{"compound": "C2H6N4NaO4P", "space_group": "C2/c", "method": "r2SCAN+rVV10", "isochoric specific heat at 298 K [J/(g K)]": 1.04}
{"compound": "AgCuGa2Te2Se2", "space_group": "C2", "method": "r2SCAN+rVV10 and r2SCAN", "remark": "signs depend on the cell's orientation", "piezoelectric strain coefficient (d34) [pC/N]": -1.2, "piezoelectric strain coefficient (d36) [pC/N]": 0.0}
{"compound": "InGa2As3 (indium gallium arsenide)", "space_group": "Cc", "method": "HSE06 + SOC", "undoped carriers of each sign (600 K) [per cm³]": 8.5e+14, "undoped carriers of each sign (900 K) [per cm³]": 3.4e+16}
{"compound": "C8H8Cl2CoN4", "space_group": "I4122", "method": "r2SCAN+rVV10 and HSE06", "largest clamped film e31f [C/m²]": 0.04, "largest harvesting figure [GPa]": 0.04}
{"compound": "ScInS2 (scandium indium sulfide)", "space_group": "R3m", "system": "holes", "method": "HSE06 + SOC", "Seebeck coefficient at 300 K (doping 1e+18 per cm³) [μV/K]": 382, "Seebeck coefficient at 300 K (doping 1e+19 per cm³) [μV/K]": 193, "Seebeck coefficient at 300 K (doping 1e+20 per cm³) [μV/K]": 58}
{"compound": "V2Mo2O11", "space_group": "R-3m", "method": "HSE06 + SOC", "undoped carriers of each sign (900 K) [per cm³]": 1.2e+16}
{"compound": "In5P3S3", "space_group": "Pmm2", "method": "r2SCAN+rVV10 and r2SCAN", "elastic constant (C44) [GPa]": 18.5, "elastic constant (C55) [GPa]": 30.6, "elastic constant (C66) [GPa]": 5.2}
{"compound": "NiSn2F6 (nickel tin fluoride)", "space_group": "C2/c", "method": "r2SCAN+U and HSE06", "highest polar longitudinal frequency [cm-1]": 521}
{"compound": "beta-Y2NCl3", "space_group": "C2/m", "system": "at 300 K", "method": "DFT (r2SCAN)", "median speed (heat carriers along the worst direction) [km/s]": 1.2, "median lifetime (heat carriers along the worst direction) [ps]": 15}
{"compound": "MgBeS2 (magnesium beryllium sulfide)", "space_group": "I-42d", "method": "DFT (r2SCAN)", "remark": "signs depend on the cell's orientation", "piezoelectric stress coefficient (e14) [C/m²]": 0.10, "piezoelectric stress coefficient (e36) [C/m²]": 0.30}
{"compound": "Zr2Zn intermetallic", "space_group": "I4/mmm", "method": "DFT (r2SCAN)", "rms displacement along one axis at 298 K (Zr) [Å]": 0.089, "rms displacement along one axis at 298 K (Zn) [Å]": 0.114}
{"compound": "TlYSe2 (thallium yttrium selenide)", "space_group": "R-3m", "method": "r2SCAN+rVV10", "formation energy [eV/atom]": -1.61}